crystal  space group  functional  I 5p orbital occupancy per atom  barycentre of the filled part of the I 5p band referenced to the valence band edge E<sub>v</sub> [eV]  O 2p orbital occupancy per atom  barycentre of the filled part of the O 2p band referenced to the valence band edge E<sub>v</sub> [eV]  F 2p orbital occupancy per atom  barycentre of the filled part of the F 2p band referenced to the valence band edge E<sub>v</sub> [eV]
FIO<sub>2</sub>  No. 19  r2SCAN+rVV10  2.1  -5.18  4.8  -2.11  5.5  -3.46